{"compound": "TiWAl6", "space_group": "Cmmm", "method": "AM05", "density of states within about 0.2 eV of the Fermi energy [states/eV per atom]": 0.249}
{"compound": "Pt5HgP", "space_group": "P4/mmm", "system": "+1.2% biaxial strain in the (001) plane", "method": "optB88-vdW", "density of states within about 0.2 eV of the Fermi energy [states/eV per atom]": 0.514}
{"compound": "HfTeSe", "space_group": "P3m1", "method": "PBE+D3(BJ)", "density of states within about 0.2 eV of the Fermi energy [states/eV per atom]": 0.215, "mean carrier speed at the Fermi energy [10⁵ m/s]": 4.175}
{"compound": "SrZn2Ge2", "space_group": "I4/mmm", "method": "DFT-PBEsol", "density of states within about 0.2 eV of the Fermi energy [states/eV per atom]": 0.236}
{"compound": "TaVN2", "space_group": "Pmm2", "method": "DFT-PBEsol", "remark": "doubtful", "density of states within about 0.2 eV of the Fermi energy [states/eV per atom]": 0.098}
{"compound": "fluorite-type scandium dihydride", "system": "ε_biax = +2% in the (001) plane", "method": "DFT-PBEsol", "density of states within about 0.2 eV of the Fermi energy [states/eV per atom]": 0.241, "mean carrier speed at the Fermi energy [10⁵ m/s]": 5.544, "E_strain [meV per atom]": 3.892, "average in-plane stress (σxx + σyy)/2 (tensile > 0) [GPa]": 3.590}
{"compound": "BaCaAu2Si2", "space_group": "Pmm2", "system": "uniaxial [001] strain of -3%", "method": "DFT-PBEsol", "density of states within about 0.2 eV of the Fermi energy [states/eV per atom]": 0.572, "uniaxial tensile stress (negative in compression) [GPa]": -2.701}
{"compound": "FePtNi3", "space_group": "I4mm", "system": "ε_biax = -1% in the (001) plane", "method": "DFT-PBE", "density of states within about 0.2 eV of the Fermi energy [states/eV per atom]": 1.275, "spin polarization around the Fermi energy [%]": -66.28, "maximum site-projected spin moment [Bohr magnetons]": 2.738, "E_strain [meV per atom]": 1.872, "average in-plane stress (σxx + σyy)/2 (tensile > 0) [GPa]": -2.689}